DFT results

According to one-shot HSE06 on r2SCAN+rVV10 orbitals and geometries, a free-standing (101) film of 5 cation layers cut from tetragonal (P42/nmc) Hf0.5Zr0.5O2 (indexed on a 3.6 × 3.6 × 5.2 Å cell, Hf and Zr in alternate planes, with 4 × (O replaced by NH) on each face per 45 Å² cell) (remark: not checked against measurements; sensitive to the arrangement of H; the k-mesh can miss a band edge) has a χ (from bulk CBM, face with higher E_vac) of 0.61 eV.